Simulation summary

Crystal, Symmetry, System, Theory, Remark, Result
AuRbSe, "Cmcm, no. 63", (001) in-plane biaxial strain of +2%, GGA-PBEsol, -, strain energy Es 1.969 meV/atom; average in-plane stress (tensile positive) 0.493 GPa
C3H3BrN2O3, "P21/m, no. 11", (001) in-plane biaxial strain of -1%, rVV10, -, strain energy Es 0.164 meV/atom; average in-plane stress (tensile positive) -0.238 GPa
LaAuSbBi, "Pmm2, no. 25", -1% [001] uniaxial strain, PET-OMAD-S (machine-learned potential), -, "strain energy Es 0.385 meV/atom; uniaxial stress (+ tensile, − compressive) -0.482 GPa"
K6AsBi, "P-6m2, no. 187", (10-10) in-plane biaxial strain of -0.5%, r²SCAN, -, strain energy Es 0.199 meV/atom; average in-plane stress (tensile positive) -0.132 GPa
LaFCl2, P63/mmc, -0.8% biaxial strain in the (0001) plane, rev-vdW-DF2, -, strain energy Es 1.523 meV/atom; average in-plane stress (tensile positive) -1.273 GPa
TlSe-type In0.5Ga0.5Te, -, "(100) in-plane biaxial strain of -3%, no out-of-plane cell relaxation", SOGGA, -, strain energy Es 15.61 meV/atom; average in-plane stress (tensile positive) -3.194 GPa
GaCaAsO, "P63mc, no. 186", +1.5% shear deformation between [0001] and [1-100], SevenNet-l3i5 (machine-learned potential), -, strain energy Es 0.305 meV/atom; τ_shear 0.339 GPa
ε-Ti2N, -, "uniaxial strain ∥ [001]: -4.5%, transverse dimensions constant", GFN1-xTB (tight binding), -, "strain energy Es 25.73 meV/atom; uniaxial stress (+ tensile, − compressive) -16.45 GPa"
Pb5SSe4, C2/m, +2% biaxial strain in the (001) plane, r²SCAN, -, strain energy Es 6.858 meV/atom; average in-plane stress (tensile positive) 1.890 GPa
C18H8N4O2, "C2/m, no. 12", "uniaxial strain ∥ [100]: +2%, transverse dimensions constant", r²SCAN+D3(BJ)-ATM, -, "strain energy Es 0.307 meV/atom; uniaxial stress (+ tensile, − compressive) 0.487 GPa"
CoNi3Cu2, P3m1, +1.2% uniaxial strain along [11-20], PET-OMat-S (machine-learned potential), -, "strain energy Es 1.011 meV/atom; uniaxial stress (+ tensile, − compressive) 2.416 GPa"
RuTiHf2, "P4/mmm, no. 123", (001) in-plane biaxial strain of +0.75%, MACE-MPA-0 (machine-learned potential), -, strain energy Es 1.391 meV/atom; average in-plane stress (tensile positive) 1.602 GPa
Ag2BaGeS3Se, "P21, no. 4", (100) in-plane biaxial strain of -3%, GGA-PBEsol, -, strain energy Es 8.415 meV/atom; average in-plane stress (tensile positive) -1.839 GPa
HgSn2Pb2S5, "Cm, no. 8", (001) in-plane biaxial strain of +1.5%, GGA-PBEsol, -, strain energy Es 2.082 meV/atom; average in-plane stress (tensile positive) 0.929 GPa
SnMg2S4, "I-42m, no. 121", (100) in-plane biaxial strain of +1.2%, GGA-PBEsol, -, strain energy Es 0.707 meV/atom; average in-plane stress (tensile positive) 0.396 GPa
AlIr6Zn5, "Immm, no. 71", -2% [100] uniaxial strain, SevenNet-0 (machine-learned potential), -, "strain energy Es 2.328 meV/atom; uniaxial stress (+ tensile, − compressive) -3.124 GPa"
CuPt7, "Fm-3m, no. 225", (001) in-plane biaxial strain of +2%, PET-OMat-S (machine-learned potential), -, strain energy Es 5.620 meV/atom; average in-plane stress (tensile positive) 2.907 GPa
Hg2CdS2Se, "R3m, no. 160", (0001) in-plane biaxial strain of -1.5%, GAM, -, strain energy Es 3.719 meV/atom; average in-plane stress (tensile positive) -1.185 GPa
CuFeAg2P2O8, "P-4, no. 81", "uniaxial strain ∥ [001]: +3%, transverse dimensions constant", SevenNet-0 (machine-learned potential), doubtful: it relaxed to a cell whose proportions differ from the given one's by over 8%, "strain energy Es 1.434 meV/atom; uniaxial stress (+ tensile, − compressive) 1.044 GPa"
Ag2SnSbSe4, P2/m, "-3.6% biaxial strain in the (001) plane, other dimensions held", PET-MAD-S 1.6 (machine-learned potential), -, strain energy Es 27.07 meV/atom; average in-plane stress (tensile positive) -5.537 GPa
B-Ta2O5, -, (001) in-plane biaxial strain of +1.5%, GGA-PBEsol, -, strain energy Es 3.984 meV/atom; average in-plane stress (tensile positive) 4.015 GPa
LiRbGeF6, "P312, no. 149", "(11-20) in-plane biaxial strain of +3%, no out-of-plane cell relaxation", SevenNet-l3i5 (machine-learned potential), -, strain energy Es 5.396 meV/atom; average in-plane stress (tensile positive) 1.642 GPa
Ta2N, "P-31m, no. 162", (0001) in-plane biaxial strain of -1.5%, LDA, doubtful, strain energy Es 8.894 meV/atom
BaMg2AgSi, I4mm, +3% biaxial strain in the (001) plane, GGA-PBEsol, -, strain energy Es 9.088 meV/atom; average in-plane stress (tensile positive) 2.003 GPa
ordered Cd0.2Zn0.8S0.4Se0.6, "Imm2, no. 44", (100) in-plane biaxial strain of -3%, Stillinger-Weber (force field), -, strain energy Es 16.20 meV/atom; average in-plane stress (tensile positive) -3.950 GPa
SrO2, "C2/c, no. 15", +1.5% shear deformation between [010] and [001], GGA-PBEsol, -, strain energy Es 0.356 meV/atom; τ_shear 0.513 GPa
ZnSiO3, "Ibam, no. 72", +2% [001] uniaxial strain, PET-OMat-S (machine-learned potential), -, "strain energy Es 3.052 meV/atom; uniaxial stress (+ tensile, − compressive) 3.434 GPa"
Si3GeSn2, "P3m1, no. 156", (0001) in-plane biaxial strain of -3%, PET-OMat-S (machine-learned potential), -, strain energy Es 15.17 meV/atom; average in-plane stress (tensile positive) -2.835 GPa
HgZn3MnZr, "R3m, no. 160", "uniaxial strain ∥ [0001]: +2.4%, transverse dimensions constant", r²SCAN, doubtful, "strain energy Es 3.541 meV/atom; uniaxial stress (+ tensile, − compressive) 2.417 GPa"
NiFeCaSi2, "I-4m2, no. 119", (001) in-plane biaxial strain of -1%, GGA-PBEsol, -, strain energy Es 2.410 meV/atom; average in-plane stress (tensile positive) -2.566 GPa
IrMn4Ta5, "P4/mmm, no. 123", "uniaxial strain ∥ [110]: +2.4%, transverse dimensions constant", r²SCAN, -, "strain energy Es 9.158 meV/atom; uniaxial stress (+ tensile, − compressive) 8.325 GPa"
Sn2NiLa, "Cmcm, no. 63", "(001) in-plane biaxial strain of +1.6%, no out-of-plane cell relaxation", PET-OMat-S (machine-learned potential), -, strain energy Es 6.073 meV/atom; average in-plane stress (tensile positive) 2.466 GPa